Computed values

Task: estimate the rVV10 result for a neutral Mg vacancy (site 4 of 7) in Mg14NiSn (space group Amm2) (32-atom cell, from the pure elements) (remark: doubtful: it includes the strain energy of another functional's geometry).
Answer: formation energy 0.76 eV

Q: What does r2SCAN give for the (010) surface of ScPb2BiO6 (space group P21/c) (11.7 Å film)?
A: The electron affinity is 4.63 eV.

Q: What does HSE06 give for tetragonal Pd4 Rh1 Zn5(101) surface (space group P4/mmm) (d_slab = 11.9 Å) (remark: doubtful: it includes the strain energy of another functional's geometry)?
A: The surface energy is 1.72 J/m².

Q: What does HSE06 give for orthorhombic ordered Cd0.75Hg0.25Se(010) surface (space group Pmc21) (d_slab = 14.9 Å)?
A: The electron affinity is 4.61 eV.

Task: estimate the HISS result for the V_In⁰ defect (10-fold site) in orthorhombic Al1 In5 (space group Fmmm) (24 atoms per supercell).
Answer: density of states within about 0.4 eV of the Fermi level 0.411 states/eV per atom

Q: What does PBEsol give for orthorhombic Al1 La1 (space group Cmcm)?
A: The density of states within about 0.4 eV of the Fermi level is 0.684 states/eV per atom, the shear modulus (Hill average) is 35.27 GPa, the Young's modulus (Hill average) is 87.55 GPa, the Poisson's ratio (Hill average) is 0.241, the longitudinal speed of sound in a polycrystal is 4.370 km/s and the transverse speed of sound in a polycrystal is 2.552 km/s.

Task: estimate the HSE06 result for the Al_Zn defect (next to 4 Au and 4 Zn) in cubic Au1 Zn2 Zr1 (space group F-43m) (substitution level 1/16) (remark: doubtful: it includes the strain energy of another functional's geometry).
Answer: substitution energy -0.04 eV

Q: What does v2-sregTM give for Hf5Sb3 (space group Fmmm)?
A: The density of states within about 0.4 eV of the Fermi level is 0.465 states/eV per atom.